Simulation summary

cesium vanadium telluride CsVTe₃ (C222₁), lattice parameters set to CsVSe₃ values by r2SCAN -> mean density of states in a window of roughly ±0.2 eV centred on EF 0.243 states/eV per atom
CrB-type HfAl by r2SCAN -> electrical resistivity at 300 K 24.6 μΩ·cm
intermetallic MgRuZn (Imma) by PBEsol -> calculated band gap 0.00 eV
magnesium indium zirconium nitride MgIn₂ZrN₄ (I4̄2m) by r²SCAN+D3(BJ)-ATM -> hole effective mass (harmonic mean over directions) 1.988 mₑ
potassium lanthanum tin oxide KLaSn₂O₆ (Imm2) by HSE06 -> calculated band gap 3.42 eV
Cd₂Zn₃S₃Se₂ (R3m) by vdW-DF3-opt2 -> calculated minimum direct band gap 0.587 eV
ilmenite-type ZnTiO3 (R-3), +1.5% uniaxial strain along [0001] by LDA -> atomic volume 10.0 Å^3/atom
intermetallic PtPd₆Au (Fm3̄m) by r2SCAN -> D_calc 14.03 g/cm³, mean distance to the closest neighbouring atom 2.783 Å, a 7.872 Å, average Au-site bond length (12 nearest neighbors) 2.783 Å
IrPdGeSi (Pmn2₁) by HSE06 -> atomic volume 14.9 Å^3/atom
calcium copper carbide CaCu₂C₂ (Fddd) by PBEsol+DMFT -> largest local d moment surviving at long times in the paramagnet 0.012 Bohr magnetons, largest unscreened (instantaneous) d-shell local moment 0.617 Bohr magnetons, quasiparticle mass renormalization 1.014
intermetallic ZrTiPd (P4/mmm) by HSE06 -> mean density of states in a window of roughly ±0.2 eV centred on EF 0.525 states/eV per atom, G_VRH 58.18 GPa, isotropic Young's modulus in the Voigt–Reuss–Hill (VRH) scheme 153.3 GPa, c11 228.3 GPa, c12 79.20 GPa, c13 114.7 GPa
Ge3Ga3Sb3SeS2 (P31m), +1% uniaxial strain along [11-20] by rVV10 -> lowest zone-centre optic mode frequency (negative when imaginary) 50.67 cm-1
Cd2Sn2S3Te (Amm2) by rVV10 -> lowest zone-centre optic mode frequency (negative when imaginary) -36.30 cm-1
lanthanum platinum nickel silicide LaPtNiSi (R3m), lattice parameters set to LaPtNiAl values by LDA -> mean density of states in a window of roughly ±0.2 eV centred on EF 0.498 states/eV per atom, mean Fermi speed 5.538 10⁵ m/s
silver gallium oxide AgGaO₂ (I4̄2d), uniaxial strain ε = -2.4% along [110] by HSE06 -> calculated band gap 1.60 eV [lab value: unstrained AgGaO2 (β, cristobalite type): band gap 2.18 eV]
strontium cobalt gold carbide Sr₂CoAuC (P4/mmm) by PBEsol+DMFT -> calculated band gap 0.00 eV